Computed values

When triclinic CaGe$_{2}$O$_{5}$ (-1% biaxial strain in the (100) plane) is calculated with HSE06, the frequency of the lowest Γ-point optical mode (negative values denote imaginary frequencies) is 94.34 cm⁻¹.
When CaMg$_{5}$As$_{4}$ in P$\bar{3}$m1 (-3% biaxial strain in the (10-10) plane) is calculated with PBEsol, the frequency of the lowest Γ-point optical mode (negative values denote imaginary frequencies) is 69.58 cm⁻¹.
We ran r2SCAN on Ti$_{2}$Ni$_{3}$ in C2/m and found that its frequency of the lowest Γ-point optical mode (negative values denote imaginary frequencies) is 155.5 cm⁻¹.
When HfSnS$_{2}$Te$_{2}$ in P3m1 is calculated with rVV10, the frequency of the lowest Γ-point optical mode (negative values denote imaginary frequencies) is 14.78 cm⁻¹.